Crystal, Symmetry, Case, Theory, Mean-field Curie temperature by linear response [K], Curie-Weiss temperature by linear response [K], Magnon bandwidth by linear response [meV]
CoNi6Al, P4/mmm, transition: Curie, r2SCAN linear response, 1066, 1066, 129
Fe3Si, Fm-3m, transition: Curie, r2SCAN linear response, 1592, 1576, 793
MgFePt6, P4/mmm, transition: Curie, r2SCAN linear response, 350, 350, 58
CdRh2Fe, P4/mmm, transition: Curie, r2SCAN linear response, 1131, 1131, 187